Simulation summary

an O vacancy near the interface of GeO2 on Ge(111), 1.4 Å into the amorphous GeO2 from interface 1, at a site bonded to 2 Ge / r2SCAN (remark: one site in one model; shallow levels aren't counted) / most stable charge state over the full Ge bandgap: 0.00 e
vacant O site near the junction of HfO$_{2}$ with the (001) surface of Ge, 0.4 Å into the amorphous HfO2 from interface 1, the upper (001) face of Ge against HfO2, at a site bonded to 2 Ge + 1 Hf / TASK (remark: one site in one model; shallow levels aren't counted) / most stable charge state over the full Ge bandgap: 0.00 e
an O vacancy near the interface of Al2O3 on Ge(001), 6.0 Å into the amorphous Al2O3 from interface 2, the lower (001) face of Ge against Al2O3, at a site bonded to 3 Al / r2SCAN (remark: one site in one model; shallow levels aren't counted; includes a wider rearrangement of the stack; a lower structure may be missing) / most stable charge state over the full Ge bandgap: 2 e